r2SCAN predicts that a dilute Cu impurity in Nb8W7Si3B6 [I4/mcm] has a Cu solute misfit volume ΔV of 0.2 Å^3.